Calculated properties

ωB97M-V//ωB97X-D3(BJ) gives the ZrCl⁻ + I dissociation channel of isolated ZrClI⁻ (remark: not checked against measurements; a ground state's spin is unsure) a ΔE_diss(0 K) of 4.34 eV.
ωB97M-V//ωB97X-D3(BJ) gives the gas-phase dissociation HfCp2H⁺ → HfCp2 + H⁺ (remark: not checked against measurements; a ground state's spin is unsure) a ΔE_diss(0 K) of 11.25 eV.
ωB97M-V//ωB97X-D3(BJ) gives the gas-phase dissociation SnCl3(OSiH3)⁺ → SnCl3 + SiH3O⁺ (rearranged) (remark: not checked against measurements; the ion is at best metastable) a ΔE_diss(0 K) of -0.62 eV.
ωB97M-V//ωB97X-D3(BJ) gives the gas-phase dissociation ZrCpCl2⁻ → ZrCl2⁻ + Cp (remark: not checked against measurements; a ground state's spin is unsure) a ΔE_diss(0 K) of 4.17 eV.
ωB97M-V//ωB97X-D3(BJ) gives the gas-phase dissociation SiMe2(NiPr2)⁻ → SiMe(NiPr2) + CH3⁻ (remark: not checked against measurements) a ΔE_diss(0 K) of 2.92 eV.
ωB97M-V//ωB97X-D3(BJ) gives the gas-phase dissociation NHCl2⁻ (in loosely held pieces) → NHCl + Cl⁻ (remark: not checked against measurements) a ΔE_diss(0 K) of 0.70 eV.
ωB97M-V//ωB97X-D3(BJ) predicts that the gas-phase dissociation CrMe⁻ → Cr⁻ + CH3 (remark: not checked against measurements) has a ΔE_diss(0 K) of 1.94 eV.
ωB97M-V//ωB97X-D3(BJ) gives anion dissociation (AlH2(NCO)⁻ → AlH(NCO) + H⁻, gas phase) (remark: not checked against measurements) a ΔE_diss(0 K) of 3.47 eV.
ωB97M-V//ωB97X-D3(BJ) predicts that the gas-phase dissociation GeMe3(OPh)⁻ → GeMe3 + OPh⁻ (remark: not checked against measurements; the ion is at best metastable) has a ΔE_diss(0 K) of 0.54 eV.
ωB97M-V//ωB97X-D3(BJ) predicts that the gas-phase dissociation ZnMe2(NMe3)⁺ → ZnMe(NMe3)⁺ + CH3 (remark: not checked against measurements) has a ΔE_diss(0 K) of 0.34 eV.
ωB97M-V//ωB97X-D3(BJ) predicts that gas-phase fragmentation of the HfF3(NH2)⁻ anion to HfF3⁻ and neutral NH2 (remark: not checked against measurements) has a ΔE_diss(0 K) of 3.47 eV.
ωB97M-V//ωB97X-D3(BJ) gives the gas-phase dissociation CrO3⁺ → CrO2 + O⁺ (remark: not checked against measurements; unsure, as CCSD(T) disagrees; the double hybrid and the other functionals disagree) a ΔE_diss(0 K) of 6.26 eV.
ωB97M-V//ωB97X-D3(BJ) gives anion dissociation (AsH2(SH)⁻ → AsH(SH) + H⁻, gas phase) (remark: not checked against measurements) a ΔE_diss(0 K) of 2.39 eV.
ωB97M-V//ωB97X-D3(BJ) predicts that the gas-phase dissociation AlMeF2⁺ → AlF2 + CH3⁺ (remark: not checked against measurements) has a ΔE_diss(0 K) of 2.70 eV.
ωB97M-V//ωB97X-D3(BJ) predicts that the gas-phase dissociation HfF4(AsH3)⁺ (in loosely held pieces) → HfF3(AsH3)⁺ + F (remark: not checked against measurements) has a ΔE_diss(0 K) of 3.47 eV.
ωB97M-V//ωB97X-D3(BJ) predicts that the gas-phase dissociation MgEtCl⁻ → MgCl⁻ + C2H5 (remark: not checked against measurements) has a ΔE_diss(0 K) of 1.30 eV.
ωB97M-V//ωB97X-D3(BJ) gives the gas-phase dissociation Mo(NtBu)2H2⁻ → Mo(NtBu)2H + H⁻ (remark: not checked against measurements) a ΔE_diss(0 K) of 3.69 eV.
ωB97M-V//ωB97X-D3(BJ) gives the gas-phase dissociation Co(EtCp)H⁻ → Co(EtCp)⁻ + H (remark: not checked against measurements) a ΔE_diss(0 K) of 3.42 eV.
ωB97M-V//ωB97X-D3(BJ) gives the gas-phase dissociation ZrCp(OH)⁺ → Zr(OH) + Cp⁺ (remark: not checked against measurements) a ΔE_diss(0 K) of 7.15 eV.
ωB97M-V//ωB97X-D3(BJ) predicts that the gas-phase dissociation ZnF(acac)⁻ → ZnF⁻ + acac (acac: acetylacetonato) (remark: not checked against measurements) has a ΔE_diss(0 K) of 2.60 eV.
ωB97M-V//ωB97X-D3(BJ) predicts that the gas-phase dissociation MoO(OEt)⁻ → MoO + OEt⁻ (remark: not checked against measurements) has a ΔE_diss(0 K) of 3.94 eV.
ωB97M-V//ωB97X-D3(BJ) gives anion dissociation (FeH(CO)3⁻ → Fe(CO)3 + H⁻, gas phase) (remark: not checked against measurements; the double hybrid and the other functionals disagree; a ground state's spin is unsure) a ΔE_diss(0 K) of 3.43 eV.
ωB97M-V//ωB97X-D3(BJ) gives the gas-phase dissociation TaO2I⁻ → TaOI + O⁻ (remark: not checked against measurements; a ground state's spin is unsure) a ΔE_diss(0 K) of 8.29 eV.
ωB97M-V//ωB97X-D3(BJ) predicts that the gas-phase dissociation Sn(NEtMe)4⁺ → Sn(NEtMe)3 + NEtMe⁺ (rearranged) (remark: not checked against measurements) has a ΔE_diss(0 K) of 0.79 eV.